With PBEsol, we obtain for Hg3Cd3S2Se4 (space group P3m1) a shear modulus (Hill average) of 14.74 GPa, a Young's modulus (Hill average) of 40.53 GPa, an elastic constant C11 of 74.64 GPa, an elastic constant C12 of 46.98 GPa, an elastic constant C13 of 39.24 GPa and an elastic constant C33 of 85.26 GPa.
Calculations on SnGaSe3 (space group P-31m) with PBEsol+D3 yield a density of states within about 0.2 eV of the Fermi level of 0.085 states/eV per atom.